addition reaction WO2Cl2 + HF → WO(OH)Cl2F in the gas phase / CCSD(T)//ωB97X-D3(BJ) (remark: not checked against measurements; part of the path wasn't followed, so the barrier may be higher; its basis overbinds saddles with such heavy atoms, so the barrier is probably too low) / activation enthalpy ΔH‡ at 298 K for the singlet pathway from isolated reactants: 37.2 kJ mol⁻¹
SiHCl3 + PH3 → PH2SiCl3 + H2 (gas-phase protonolysis) / CCSD(T)//ωB97X-D3(BJ) (remark: the same calculation in ωB97M-V missed its lab check on activation energies) / activation enthalpy ΔH‡ at 298 K for the singlet pathway from isolated reactants: 243.0 kJ mol⁻¹